Computed values

| formula | symmetry | theory | energy of formation [eV/atom] |
|---|---|---|---|
| LaMgGa | P-62m | r2SCAN+rVV10 | -0.5 |